Q: What does r²SCAN give for rhombohedral Li2TaNbO6 (R-3) (uniaxial [1-100] strain of +2.4%) (remark: doubtful)?
A: The hole mass (harmonic mean over directions) is 1.944 m_e.

Q: What does PBE give for tetragonal Hf3ZrO8 (P-4m2) (+3% (110) biaxial strain, out-of-plane dimension fixed) (remark: doubtful)?
A: The hole mass (harmonic mean over directions) is 1.594 m_e.

Task: estimate the r²SCAN result for trigonal YScInN3 (P3m1) (remark: doubtful).
Answer: hole mass (harmonic mean over directions) 0.435 m_e

Task: estimate the PBEsol result for monoclinic Pb4SSeTe2 (C2/m) (remark: doubtful).
Answer: hole mass (harmonic mean over directions) 0.106 m_e

Q: What does PBEsol give for hexagonal LaYH6O6 (P-6) (-2.4% equibiaxial strain in (0001))?
A: The hole mass (harmonic mean over directions) is 0.970 m_e, the energy relative to the unstrained cell is 3.968 meV/atom and the mean in-plane stress, positive in tension is -2.895 GPa.

Task: estimate the PBEsol result for trigonal MgCdZn2O4 (P3m1) (under uniaxial strain of +2.25% in the [11-20] direction, other dimensions fixed).
Answer: hole mass (harmonic mean over directions) 0.458 m_e, energy relative to the unstrained cell 3.175 meV/atom and uniaxial stress, positive in tension 3.623 GPa

Q: What does r²SCAN+D3(BJ) give for rhombohedral NaBiS2 (sodium bismuth sulfide) (R-3m) (+1.6% equibiaxial strain in (0001)) (remark: doubtful)?
A: The hole mass (harmonic mean over directions) is 0.804 m_e.

Task: estimate the GLLB-SC result for cubic ZrPtGe (F-43m).
Answer: hole mass (harmonic mean over directions) 0.344 m_e

Task: estimate the r²SCAN+D3(BJ) result for rhombohedral ZnCdGaAl3O8 (R3m).
Answer: hole mass (harmonic mean over directions) 1.091 m_e

Task: estimate the r²SCAN result for antifluorite magnesium plumbide (P = 4 GPa) (remark: doubtful: the gap is so narrow that the bands may be inverted).
Answer: hole mass (harmonic mean over directions) 0.119 m_e
In experiments on Mg2Pb (Fm-3m) at ambient pressure, the hole mass is 0.35 m_e.

Q: What does GLLB-SC give for 2H-copper scandium oxide (P63/mmc) (remark: doubtful)?
A: The hole mass (harmonic mean over directions) is 5.053 m_e.

Task: estimate the TPSS result for Sr2AlNbO6 (P4/mmm) (remark: doubtful).
Answer: hole mass (harmonic mean over directions) 1.223 m_e

Task: estimate the r²SCAN+SOC result for double perovskite LiSr2ReO6 (Fm-3m) (under uniaxial strain of +3% in the [111] direction, other dimensions fixed).
Answer: hole mass (harmonic mean over directions) 1.775 m_e, energy relative to the unstrained cell 6.435 meV/atom and uniaxial stress, positive in tension 5.475 GPa

Task: estimate the r²SCAN result for tetragonal BaPbSn2O6 (P4/mmm) (remark: doubtful).
Answer: hole mass (harmonic mean over directions) 1.488 m_e

Task: estimate the PBE result for monoclinic Zn8S2Se3Te3 (Pm).
Answer: hole mass (harmonic mean over directions) 0.253 m_e

Task: estimate the PBEsol result for trigonal Ge3Si3N8 (P31c) (+2% equibiaxial strain in (0001)).
Answer: hole mass (harmonic mean over directions) 1.301 m_e, energy relative to the unstrained cell 11.28 meV/atom and mean in-plane stress, positive in tension 7.974 GPa

Task: estimate the r²SCAN result for monoclinic Ga3AlN4 (Pm) (sheared by +4.5% between the [010] and [001] axes).
Answer: hole mass (harmonic mean over directions) 0.570 m_e

Q: What does PBE give for TaNb2AsO10 (P-4) (remark: doubtful)?
A: The hole mass (harmonic mean over directions) is 2.301 m_e.

Q: What does r²SCAN+D3(BJ) give for cubic SiGe3C4 (P-43m) (uniaxial [001] strain of -1%)?
A: The hole mass (harmonic mean over directions) is 0.476 m_e, the energy relative to the unstrained cell is 1.123 meV/atom and the uniaxial stress, positive in tension is -3.042 GPa.

Task: estimate the RPBE result for SnHfSi2O8 (Pmmm).
Answer: hole mass (harmonic mean over directions) 2.167 m_e

Q: What does LAK give for tetragonal LuSi2TaO8 (I-4m2) (remark: doubtful)?
A: The hole mass (harmonic mean over directions) is 2.532 m_e.

Task: estimate the r²SCAN+D3(BJ) result for monoclinic Tl3AlGa2S3Se3 (Cm) (remark: doubtful).
Answer: hole mass (harmonic mean over directions) 0.475 m_e

Q: What does PBEsol give for stephanite (Ag5SbS4) (-1% equibiaxial strain in (010)) (remark: doubtful)?
A: The hole mass (harmonic mean over directions) is 0.888 m_e.

Task: estimate the AM05 result for monoclinic GeSi2N4 (Pm).
Answer: hole mass (harmonic mean over directions) 1.188 m_e

Task: estimate the SCAN result for orthorhombic Sc2InGaN4 (Pmm2) (remark: doubtful).
Answer: hole mass (harmonic mean over directions) 0.616 m_e

Q: What does LDA give for monoclinic Sn3Ge5Se7Te (Pm) (sheared by +1.8% between the [100] and [010] axes)?
A: The hole mass (harmonic mean over directions) is 0.273 m_e, the energy relative to the unstrained cell is 1.096 meV/atom and the shear stress is 0.817 GPa.

Q: What does LDA give for tetragonal ZrHfO4 (P-4m2) (remark: doubtful)?
A: The hole mass (harmonic mean over directions) is 1.581 m_e.

Q: What does r²SCAN give for monoclinic HfSi7C8 (Pm) (remark: doubtful)?
A: The hole mass (harmonic mean over directions) is 1.046 m_e.

Q: What does LDA give for monoclinic Sn3GeO8 (C2/m) (+3% equibiaxial strain in (010))?
A: The hole mass (harmonic mean over directions) is 1.624 m_e.

Q: What does revPBE give for monoclinic BeCd2HgSe4 (Pm) (remark: doubtful)?
A: The hole mass (harmonic mean over directions) is 0.187 m_e.

Task: estimate the PBE+D3(BJ) result for monoclinic In3GaTe2Se2 (Cm) (remark: doubtful: the gap is so narrow that the bands may be inverted).
Answer: hole mass (harmonic mean over directions) 0.121 m_e

Task: estimate the r²SCAN result for monoclinic InAl5P6 (Cm).
Answer: hole mass (harmonic mean over directions) 0.358 m_e